Simulation summary

compound; case; functional; remark; initial-state chemical shift of the O 1s binding energy from its mean in the defect-free film [eV]; change in the atom's initial-state O 1s binding energy on introducing the defect [eV]
In-Ga-Zn oxide (amorphous, 2:1:2 metal atomic ratio); "O atom (bonded to 2 In, 1 Ga and 1 Zn; 3.85 Å from the defect) at an O vacancy (charge +2; the missing O was bonded to 2 In, 1 Ga and 1 Zn; nearest metals Ga at 2.1 Å, Zn at 2.4 Å, In at 2.4 Å, In at 2.6 Å and Ga at 3.2 Å)"; DFT (r2SCAN); "not checked against measurements; a learned potential made the glass; without the cell's charged background, about 0.2 eV higher per unit of positive charge; with the core hole its sign may differ"; 0.51; 0.01